Computed values

1. Sn_Mo–H_ad complex in free-standing monolayer 2H-MoS<sub>2</sub>: HSE06 (remark: such sites, shapes and spins missed their lab check) nearest-neighbour Sn–S distance in charge state -1 2.43 Å, atomic charge of Sn by Bader partitioning, total charge -1 1.59 e, nearest-neighbour H–S distance in charge state -1 1.35 Å, H atom height h relative to the outer atomic plane of the sheet at charge -1 1.13 Å, atomic charge of H by Bader partitioning, total charge -1 0.01 e